Calculated properties

r²SCAN+rVV10 run on ZrCuSiAs-type AsLaOZn [P4/nmm] finished: incompressibility = 79 GPa
DFT (LDA) run on Ge3ZnZr5 [P63/mcm] finished: incompressibility = 141 GPa
DFT-r2SCAN run on Al2Hf3Pd [Fd-3m] finished: incompressibility = 135 GPa
r²SCAN+rVV10 run on CrC16S7F48 [P1] finished: incompressibility = 12 GPa